First-principles data

crystal  space group  method  distance between the nearest nitrogen and hydrogen atoms [angstrom]  distance between the nearest carbon and hydrogen atoms [angstrom]  distance between the nearest carbon and nitrogen atoms [angstrom]  nearest-neighbour spacing d(C–C) [angstrom]  distance between the nearest carbon and sulfur atoms [angstrom]  distance between the nearest cadmium and sulfur atoms [angstrom]
C12H10Br2CdN4S4  P21212  r²SCAN+rVV10  1.03  1.08  1.17  1.37  1.65  2.56